CdO, thin film exposing the (110) face, about 9 Å thick, with Mg for the outermost Cd; WC; theoretical smallest direct gap: 1.027 eV
ScZrCo4 (space group F-43m); PBEsol; density of states within about 0.4 eV of the Fermi level: 1.227 states/eV per atom
In5PAs4 (space group I-4); PBEsol; lattice constant a: 9.556 Å; lattice constant c: 6.046 Å; density: 5.442 g/cm³; mean distance to the nearest neighbour: 2.594 Å; shortest distance between two atoms: 2.557 Å
Hf2NbTi3C6 (space group C2/m); PBE; lattice constant a: 16.44 Å; lattice constant b: 3.169 Å; lattice constant c: 5.461 Å
HfZrS2Se2 (space group P-3m1), Hf-site vanadium, 1 in 4; rev-vdW-DF2 (remark: doubtful: the moment doesn't fit the electron count, so bands are partly filled on this k-mesh); theoretical gap between filled and empty levels: 0.000 eV
GeSiCSn (space group P3m1), (11-20) surface, 5.6 Å film; PET-OMAD-S (machine-learned potential); surface energy: 1.07 J/m²
SbPbAsO6 (space group P312), (11-20) facet, 10.4 Å film; HSE06@PBE; ionization potential: 8.15 eV
InGa2Al2PAs4 (space group Cm); PBE; mean distance from In to its 4 nearest neighbours: 2.621 Å; mean distance from Ga to its 4 nearest neighbours: 2.478 Å
TaNbN (space group P3m1), neutral point defect Nb_Ta, 27-atom cell; PBEsol; mean outward shift of the defect site's first shell of neighbours: 0.021 Å; largest shift of a host atom: 0.022 Å
SnGeSb2Te5 (space group Cm), neutral point defect V_Te (site 4 of 5), 36-atom cell; HSE06 (remark: doubtful: the step to a band edge, which was taken from another method's bands, may not hold here); theoretical gap between filled and empty levels: 0.000 eV
rock-salt CaO (space group Fm-3m), (110) surface, 13.3 Å film; LDA; ionization potential: 3.94 eV
Ru3Ga (space group P63/mmc); PBEsol; volume: 13.5 Å³ per atom
HfWO4 (space group Pc); PBE; formation energy: -2.46 eV per atom
Al3PAsSb (space group P3m1); PBE+D3(BJ); theoretical smallest direct gap: 0.689 eV
chalcopyrite CuInS2 (space group I-42d), (110) facet, 3.9 Å film; PBE; electron affinity: 4.05 eV [observed: CuInS2 (chalcopyrite, I-42d): electron affinity 4.04 eV]
Ta3Ge4Si2 (space group C222), (001) facet, 13.4 Å film; PBE; density of states within about 0.2 eV of the Fermi level: 0.653 states/eV per atom
PtNiSi2 (space group Pmn21); PBE; lattice constant a: 3.505 Å; lattice constant b: 5.410 Å; lattice constant c: 5.857 Å; density: 9.268 g/cm³; mean distance to the nearest neighbour: 2.367 Å; shortest distance between two atoms: 2.363 Å
TaNb5As3P3 (space group Cm); LAK (remark: doubtful: it includes the strain energy of another functional's geometry); formation energy: -0.83 eV per atom
SiO2, thin film exposing the (10-10) face, about 7 Å thick; HSE06@PBE; electron affinity: 4.70 eV
Zn3SSeTe (space group P3m1), neutral point defect V_S, under +0.75% of biaxial strain in the (0001) plane (on the ordered crystal's own axes), 24-atom cell, from the pure elements; PBEsol (remark: doubtful: it includes the strain energy of another functional's geometry); formation energy: 3.45 eV
HfSSe (space group P2/m), sheet, 2 layers; PBE+D3(BJ); theoretical band gap: 0.49 eV
InGa2AlAs4 (space group P-4m2), point defect Cd_In, 1 in 4; r²SCAN+D3(BJ); theoretical widest gap near the Fermi level: 0.756 eV; theoretical gap between filled and empty levels: 0.000 eV
C54 TiSi2 (space group Fddd), (010) facet, 6.1 Å film; PBE; work function: 4.70 eV [observed: TiSi2 (Fddd): work function 4 eV (approximate mid-value of reported values)]
InGaS2 (space group R3m), freestanding sheet, 2 layers; PBE+D3(BJ); theoretical smallest direct gap: 1.473 eV